Computed values

Calculations on a H(i) center in 2H-molybdenum ditelluride (space group P63/mmc) with r²SCAN+rVV10 yield a no. of unpaired e⁻ (charge +1) of 0.0, a no. of unpaired e⁻ (charge 0) of 1 and a local magnetic moment on the H atom in charge state 0, within its PAW sphere of 0.00 Bohr magnetons. Calculations on a Rh(Mo) center in 2H-molybdenum diselenide with r²SCAN+rVV10 (remark: the spin is unsure) yield a no. of unpaired e⁻ (charge 0) of 1, a no. of unpaired e⁻ (charge -1) of 0.0 and a local magnetic moment on the Rh atom in charge state 0, within its PAW sphere of 0.15 Bohr magnetons.